Calculated properties

According to the learned potential PET-OMATPES, at its own relaxed structure and not DFT's, MgNiAl2 (space group Cmcm) has a mean atomic volume of the MLFF-optimized structure of 15.48 Å^3/atom, a ML-potential energy of formation for structures optimised with the same potential of -0.363 eV per atom and a machine-learned force field energy above the hull of competing phases at MLFF-optimised geometries of 43 meV/atom.
According to the learned potential PET-MAD, at its own relaxed structure and not DFT's, the sodium zinc aluminum nitride NaZnAlN2 (space group C2/m) has a mean atomic volume of the MLFF-optimized structure of 12.94 Å^3/atom, a ML-potential energy of formation for structures optimised with the same potential of -0.605 eV per atom and a machine-learned force field energy above the hull of competing phases at MLFF-optimised geometries of 137 meV/atom.
At the the learned potential PET-OMATPES, at its own relaxed structure and not DFT's level, HfNi2N (space group P21/c) shows a mean atomic volume of the MLFF-optimized structure of 11.28 Å^3/atom, a ML-potential energy of formation for structures optimised with the same potential of -0.936 eV per atom and a machine-learned force field energy above the hull of competing phases at MLFF-optimised geometries of 51 meV/atom.
At the the learned potential PET-MAD, at its own relaxed structure and not DFT's level, the strontium lanthanum arsenide Sr3La2As4 (space group C2/m) shows a mean atomic volume of the MLFF-optimized structure of 34.72 Å^3/atom, a ML-potential energy of formation for structures optimised with the same potential of -1.495 eV per atom and a machine-learned force field energy above the hull of competing phases at MLFF-optimised geometries of 82 meV/atom.
At the the learned potential PET-MAD, at its own relaxed structure and not DFT's level, Ge3Mo2N3 (space group P-3m1) shows a mean atomic volume of the MLFF-optimized structure of 12.98 Å^3/atom, a ML-potential energy of formation for structures optimised with the same potential of -0.196 eV per atom and a machine-learned force field energy above the hull of competing phases at MLFF-optimised geometries of 135 meV/atom.
At the the learned potential PET-MAD, at its own relaxed structure and not DFT's level, MoIrAl3 (space group Cm) shows a mean atomic volume of the MLFF-optimized structure of 15.34 Å^3/atom, a ML-potential energy of formation for structures optimised with the same potential of -0.399 eV per atom and a machine-learned force field energy above the hull of competing phases at MLFF-optimised geometries of 252 meV/atom.
According to the learned potential PET-MAD, at its own relaxed structure and not DFT's, the tantalum gallium germanide Ta2Ga5Ge4 (space group Pmma) has a mean atomic volume of the MLFF-optimized structure of 18.74 Å^3/atom, a ML-potential energy of formation for structures optimised with the same potential of -0.038 eV per atom and a machine-learned force field energy above the hull of competing phases at MLFF-optimised geometries of 135 meV/atom.
At the the learned potential PET-MAD, at its own relaxed structure and not DFT's level, Ir5O8 (space group P-1) shows a mean atomic volume of the MLFF-optimized structure of 11.02 Å^3/atom, a ML-potential energy of formation for structures optimised with the same potential of -0.721 eV per atom and a machine-learned force field energy above the hull of competing phases at MLFF-optimised geometries of 152 meV/atom.
According to the learned potential PET-MAD, at its own relaxed structure and not DFT's, the Ca-Ag-Bi compound CaAgBi (space group P4/nmm) has a mean atomic volume of the MLFF-optimized structure of 26.80 Å^3/atom, a ML-potential energy of formation for structures optimised with the same potential of -0.646 eV per atom and a machine-learned force field energy above the hull of competing phases at MLFF-optimised geometries of -21 meV/atom.
According to the learned potential PET-MAD, at its own relaxed structure and not DFT's, the titanium gallium nitride Ti5GaN2 (space group Cmcm) has a mean atomic volume of the MLFF-optimized structure of 13.12 Å^3/atom, a ML-potential energy of formation for structures optimised with the same potential of -1.282 eV per atom and a machine-learned force field energy above the hull of competing phases at MLFF-optimised geometries of 0.0 meV/atom.